compound; space group; system; method; result
ferroelectric LiTaO₃; -; Na(Ta); r²SCAN; "distance from the Na atom to its nearest neighbour, O (charge 0) 2.08 Å; displacement of the Na atom from the lattice site (charge 0) 0.38 Å"
tetragonal PbTiO3; P4mm; Na on Pb's site; DD-RSH-CAM; "distance from the Na atom to its nearest neighbour, O (charge +1) 2.39 Å; displacement of the Na atom from the lattice site (charge +1) 0.16 Å"
cubic Sc2O3; -; Na on Sc's site, on the 8a site with 6 O neighbours at a mean 2.12 Å; r²SCAN; "distance from the Na atom to its nearest neighbour, O (charge +2) 2.13 Å; displacement of the Na atom from the lattice site (charge +2) 0.66 Å; distance from the Na atom to its nearest neighbour, O (charge -1) 2.27 Å; displacement of the Na atom from the lattice site (charge -1) 0.05 Å"